Simulation summary

crystal	method	remark	computed insulator gap [eV]
amorphous Al0.5B0.5O0.33N0.78 on GaN	dielectric-dependent PBE0	a learned potential made the glass	5.272
4H-SiC covered by amorphous Zr0.8Ca0.2O1.8	dielectric-dependent PBE0	a learned potential made the glass	5.817
GaN covered by amorphous BO1.09N0.27	dielectric-dependent PBE0	a learned potential made the glass	8.368
GaN covered by amorphous B0.8Mg0.2O1.2N0.13	dielectric-dependent PBE0	a learned potential made the glass	8.235
amorphous Al0.8Mg0.2O1.4 on 4H-SiC	dielectric-dependent PBE0	a learned potential made the glass	6.982
amorphous Al2O3 on 4H-SiC	dielectric-dependent PBE0	a learned potential made the glass	7.250
Si covered by amorphous Al2Ca2O5	dielectric-dependent PBE0	a learned potential made the glass; this method failed its lab check	6.349
amorphous CaO on InAlAs2	dielectric-dependent PBE0	a learned potential made the glass; this method failed its lab check	4.768
amorphous Ga0.9Ti0.1O1.55 on 4H-SiC	dielectric-dependent PBE0	a learned potential made the glass	4.838
amorphous Ge0.6Mg0.4O1.6 on GaN	dielectric-dependent PBE0	a learned potential made the glass	6.102
GaP covered by amorphous ZrxSi1−xO2 (x = 0.9)	dielectric-dependent PBE0	a learned potential made the glass; this method failed its lab check	5.699
ML MoSe2 covered by amorphous Si0.8P0.2O2.1	dielectric-dependent PBE0	a learned potential made the glass; this method failed its lab check	9.227